- chalcopyrite InAlAs2: DFT-r2SCAN ΔH_f -0.51 eV/atom
- HgSnSCl2 in Cmcm, No. 63: DFT-HSE06 calculated band gap E_g 2.53 eV
- W7Ni8Pd9 in Pmmm: DFT-r2SCAN mass per unit volume 13.88 g/cm^3, atomisation energy per atom 5.43 eV/atom, N(E_F) 0.48 per eV per atom
- SrLa2Al3O9 in P-3m1, No. 164: DFT-r2SCAN V/N 10.9 Å3/atom
- Cu11ZnGa4 in Pm-3m, No. 221: DFT-r2SCAN ΔH_f -0.09 eV/atom
- Sc4O in P6_3/mmc, No. 194: DFT-PBEsol mass per unit volume 3.52 g/cm^3, formation energy ΔE_cp relative to the most competing phases 56 meV atom⁻¹, N(E_F) 1.34 per eV per atom
- AuMoN2 (0001) surface in P6_3/mmc, No. 194: DFT-PBEsol surface energy σ 1.78 J/m2
- Li3MgSiN3 in Pbca, No. 61: DFT-r2SCAN ΔH_f -0.94 eV/atom
- Be4TeSe3 in Pmn2_1, No. 31: r2SCAN+rVV10 total magnetic moment per atom 0.00 μB per atom
- Ca5Si2O8(O2) in P2_1/c, No. 14, (10-3) face: DFT-r2SCAN E_vac − E_VBM 3.72 eV
- CuInZrS3 in Pnma, No. 62: DFT-r2SCAN ΔH_f -1.09 eV/atom
- LuCoScSbI2 in R3m: r2SCAN+rVV10 mass per unit volume 6.57 g/cm^3, formation energy ΔE_cp relative to the most competing phases 79 meV atom⁻¹, atomisation energy per atom 4.26 eV/atom
- barium metaniobate in P-1, No. 2: DFT-r2SCAN compression modulus 85 GPa
- Ru2GaP in P2_1, No. 4: r2SCAN+rVV10 mass per unit volume 9.27 g/cm^3, formation energy ΔE_cp relative to the most competing phases 48 meV atom⁻¹, atomisation energy per atom 5.46 eV/atom
- Ba2SrLa5Ir2Ga10 in R-3m: r2SCAN+rVV10 ΔH_f -0.69 eV/atom
- In4SbP3 in I-42m: r2SCAN+rVV10 V/N 27.6 Å3/atom
- SrAg2SiS4 in I222, (001) surface: r2SCAN+rVV10 surface energy σ 0.56 J/m2
- CsZr14S12 in Cmmm, compare: mixture: RPBE against the same mixture relaxed again RPBE formation energy with respect to the mixture of competing phases 40 meV atom⁻¹
- titanium(IV) oxide in Pmmn, No. 59: DFT-HSE06 calculated smallest direct gap 4.69 eV; vs experimental value: TiO2 (anatase, I41/amd): smallest direct gap 3.5 eV
- ZnHf4N3 (0001) surface in P6_3/mmc, No. 194: RPBE RPBE ΔE_ads(*H) -1.17 eV
- Hf2Rh5Ga in Pbam, No. 55, Cu at infinite dilution: DFT-r2SCAN Cu solution enthalpy -0.28 eV, solution energy of Cu referenced to its chemical potential at saturation -0.27 eV, relaxation volume of the Cu solute -1.3 Å3, solution enthalpy difference (at saturation minus from the element) 0.01 eV
- Ba3Cu2ScInO5Te2 in C2/m: DFT-HSE06 total magnetic moment per atom 0.00 μB per atom
- Re3B4 in P63/mmc: DFT-r2SCAN shear modulus G 249 GPa, Young's modulus E 605 GPa
- Tm2Ni3Si5 (121) surface in Ibam, No. 72, no spin: DFT-r2SCAN surface energy σ 1.65 J/m2